transition-state theory on r2SCAN+rVV10 (no better than guessing on published processes) gives the initial uptake of tricarbonyl(trimethylenemethane)ruthenium after the inhibitor trimethoxy(propyl)silane (100 Pa; a layer with a one-molecule gap in each cell wherever it stays) on native molybdenum oxide, modeled as amorphous MoO3 with 4.1 OH groups per nm², compared with amorphous SiO2 with 4.1 OH groups per nm² (10 Pa precursor partial pressure) (remark: this method missed its lab check on sticking probabilities; first steps on ideal surfaces, not a film's selectivity; one patch of a glass that a learned potential made; the reference surface relaxed to a lower form; the slab has a lower form; this approach missed its lab check on selectivity; uptake on oxidised Mo is rough) a log₁₀ of the uptake selectivity ratio, oxidized Mo over SiO2, at 150 °C of 2.5.